DFT results

Crystal  Symmetry  Theory  n(Pt 5d) per atom summed over filled states  Band center ε_5d − EF of occupied Pt states [eV]  n(Si 3p) per atom summed over filled states  Band center ε_3p − EF of occupied Si states [eV]
CaPt2Si  P6_222, no. 180  r²SCAN  9.1  -3.80  3.1  -4.09